Simulation summary

When Ga3AlN4 (Pmc21) (+3% uniaxial strain along [100]) is calculated with DFT (PBE), the E_strained − E_unstrained is 8.727 meV per atom and the uniaxial stress σ (positive in tension) is 8.106 GPa.
When AlBN2 (P3m1) (+0.75% shear strain between [1-100] and [11-20]) is calculated with DFT (PBE), the E_strained − E_unstrained is 0.186 meV per atom and the shearing stress is 0.939 GPa.
When Nb2TiVO8 (Cm) (+1.5% uniaxial strain along [001]) is calculated with CHGNet 0.3.0 (machine-learned potential), the E_strained − E_unstrained is 0.879 meV per atom and the uniaxial stress σ (positive in tension) is 1.360 GPa.
We ran SevenNet-0 (machine-learned potential) on a 2D sheet of MoReSe4 (uniaxially strained in-plane by -0.8%, normal to a shortest lattice vector) and found that its E_strained − E_unstrained is 0.329 meV per atom and its uniaxial stress (tension positive) is -0.399 N/m.
We ran DFT-LDA on Ca4Mg7Zn (Amm2, #38) ((001) biaxial strain, ε = +2%) (remark: doubtful) and found that its E_strained − E_unstrained is 5.119 meV per atom.
We ran PET-OMat-S+D3(BJ) (machine-learned potential) on Li3CuO3 (P4_2/mnm, #136) ((001) biaxial strain, ε = +1.5%) and found that its E_strained − E_unstrained is 1.594 meV per atom and its average in-plane stress (tensile positive) is 1.988 GPa.
When a 2D sheet of MoWS4 (under an in-plane biaxial strain of +1.5%) is calculated with PET-MAD-S 1.6+D3(BJ) (machine-learned potential), the E_strained − E_unstrained is 7.574 meV per atom and the average in-plane stress σ2D (+ tensile, − compressive) is 2.698 N/m.
When CdHgSeTe (Pmm2, #25) ((001) biaxial strain, ε = -3%) is calculated with DFT (PBE), the E_strained − E_unstrained is 7.817 meV per atom and the average in-plane stress (tensile positive) is -1.250 GPa.
We ran r2SCAN+rVV10 on NbSn2S3Se3 (P3m1, #156) ((0001) biaxial strain, ε = -1.5%) (remark: doubtful: it includes the strain energy of another functional's geometry) and found that its E_strained − E_unstrained is 9.510 meV per atom.
We ran rigid-ion Morse (force field) on t-zirconia ((110) biaxial strain, ε = +0.75%) (remark: doubtful) and found that its E_strained − E_unstrained is 2.839 meV per atom and its average in-plane stress (tensile positive) is 5.447 GPa.
We ran SevenNet-l3i5 (machine-learned potential) on zinc-blende indium arsenide (F-43m, #216) (ε_biax = +2.25% in the (110) plane, all other strains zero) and found that its E_strained − E_unstrained is 10.14 meV per atom and its average in-plane stress (tensile positive) is 2.318 GPa.
We ran EAM (force field) on TiMoCo (Ima2, #46) ((100) biaxial strain, ε = +2.4%) and found that its E_strained − E_unstrained is 14.72 meV per atom and its average in-plane stress (tensile positive) is 6.432 GPa.
We ran DFT-LDA on CsSc3Au2Te6 (C2/m, #12) (-0.75% [010] uniaxial strain) and found that its E_strained − E_unstrained is 0.280 meV per atom and its uniaxial stress σ (positive in tension) is -0.387 GPa.
When TiSi (Cmmm) (-2.4% uniaxial strain along [001], other dimensions held) is calculated with PET-MAD-S 1.6 (machine-learned potential), the E_strained − E_unstrained is 7.514 meV per atom and the uniaxial stress σ (positive in tension) is -7.112 GPa.
We ran CHGNet 0.3.0+D3(BJ) (machine-learned potential) on Ga6AlInP8 (Pm, #6) (uniaxial strain ∥ [010]: +1.6%, transverse dimensions constant) and found that its E_strained − E_unstrained is 1.700 meV per atom and its uniaxial stress σ (positive in tension) is 1.655 GPa.
We ran PET-OMAD-S (machine-learned potential) on Cd6S3SeTe2 (P3m1, #156) (+1.5% [11-20] uniaxial strain) and found that its E_strained − E_unstrained is 0.791 meV per atom and its uniaxial stress σ (positive in tension) is 0.608 GPa.
When cubic barium stannate ((110) biaxial strain, ε = +2.4%) is calculated with DFT (PBE), the E_strained − E_unstrained is 13.71 meV per atom and the average in-plane stress (tensile positive) is 6.189 GPa.
We ran PET-OMAD-S (machine-learned potential) on ScInAl2O6 (R3, #146) (ε_biax = -3% in the (0001) plane, all other strains zero) and found that its E_strained − E_unstrained is 32.12 meV per atom and its average in-plane stress (tensile positive) is -18.40 GPa.
We ran PET-OMAD-S (machine-learned potential) on wurtzite gallium phosphide (P6_3mc, #186) (+1.5% [1-100] uniaxial strain) and found that its E_strained − E_unstrained is 1.669 meV per atom and its uniaxial stress σ (positive in tension) is 1.756 GPa.
We ran SevenNet-0 (machine-learned potential) on Li2TaNbO6 (R-3) (+1% uniaxial strain along [1-100]) and found that its E_strained − E_unstrained is 0.603 meV per atom and its uniaxial stress σ (positive in tension) is 1.770 GPa.
We ran PET-OMAD-S (machine-learned potential) on Sc2InAlN4 (P4/mmm, #123) (-1% [001] uniaxial strain) and found that its E_strained − E_unstrained is 0.960 meV per atom and its uniaxial stress σ (positive in tension) is -2.846 GPa.
When Cs4Au6S5 (P31m, #157) (uniaxial strain ∥ [11-20]: -1.5%, transverse dimensions constant) is calculated with DFT (PBEsol), the E_strained − E_unstrained is 0.542 meV per atom and the uniaxial stress σ (positive in tension) is -0.327 GPa.
When natrite (sodium carbonate) ((001) biaxial strain, ε = +0.75%) is calculated with DFT (PBEsol), the E_strained − E_unstrained is 0.457 meV per atom and the average in-plane stress (tensile positive) is 0.836 GPa.
We ran rev-vdW-DF2 on Ge2Si (Imma, #74) (sheared by +2.25% between the [001] and [100] axes) and found that its E_strained − E_unstrained is 2.225 meV per atom and its shearing stress is 1.401 GPa.
We ran PET-OMat-S (machine-learned potential) on Sr2ZrTiO6 (I4/m, #87) ((110) biaxial strain, ε = +3%) and found that its E_strained − E_unstrained is 23.31 meV per atom and its average in-plane stress (tensile positive) is 8.939 GPa.
When SiGe (P6_3mc, #186) ((11-20) biaxial strain, ε = -3%) is calculated with DFT (PBEsol), the E_strained − E_unstrained is 22.10 meV per atom and the average in-plane stress (tensile positive) is -5.469 GPa.
When GeSi3O8 (C2/m, #12) ((010) biaxial strain, ε = -1%) is calculated with rigid-ion Morse (force field), the E_strained − E_unstrained is 2.336 meV per atom and the average in-plane stress (tensile positive) is -4.461 GPa.
We ran DFT (PBEsol) on ZnSnN2 (zinc tin nitride) (R3m, #160) (ε_biax = +2% in the (0001) plane, all other strains zero) and found that its E_strained − E_unstrained is 11.28 meV per atom and its average in-plane stress (tensile positive) is 6.593 GPa.
When In5P3As2 (I-4m2, #119) (uniaxial strain ∥ [100]: +1%, transverse dimensions constant) is calculated with GFN1-xTB (tight binding), the E_strained − E_unstrained is 0.756 meV per atom and the uniaxial stress σ (positive in tension) is 0.923 GPa.
We ran PET-OMat-S (machine-learned potential) on TaSiC2 (P3m1, #156) (uniaxial strain ∥ [11-20]: -4.5%, transverse dimensions constant) and found that its E_strained − E_unstrained is 29.16 meV per atom and its uniaxial stress σ (positive in tension) is -17.32 GPa.
When Cd2ZnTe3 (I-4m2, #119) ((001) biaxial strain, ε = -2%) is calculated with DFT (PBE), the E_strained − E_unstrained is 4.101 meV per atom and the average in-plane stress (tensile positive) is -0.951 GPa.
We ran DFT (PBEsol) on TaWMo2N2 (P2_1/m, #11) (-3% [100] uniaxial strain) (remark: doubtful) and found that its E_strained − E_unstrained is 14.11 meV per atom.